We ran r2SCAN on Pb3S2Se2Sn (Pmm2, No. 25) and found that its computed band gap Eg is 0.2 eV.
When Al4MgY (F-43m, No. 216) is calculated with MS2, the computed band gap Eg is 0.0 eV.
We ran r2SCAN on CrFe3Ta4 (I4/mmm, No. 139) (ordered I4/mmm structure with 50% unlike-atom pairs) and found that its computed band gap Eg is 0.0 eV.
We ran HSE06 on Ca2MgGeN (P4/mmm) and found that its computed band gap Eg is 0.0 eV.
When C2N3Ti5 (Immm, No. 71) (+3% biaxial strain in (001), no Poisson relaxation) is calculated with PBEsol+DMFT, the computed band gap Eg is 0.0 eV.
We ran HSE06 on VRuFeIn (F-43m) (remark: doubtful) and found that its computed band gap Eg is 0.9 eV.
We ran HSE06+D3(BJ) on Mo2S4Te2V (P3m1, No. 156) and found that its computed band gap Eg is 0.0 eV.
When Al3Fe5 (Im-3m, No. 229) (+1% isotropic strain within the (001) plane) is calculated with PBEsol+DMFT, the computed band gap Eg is 0.0 eV.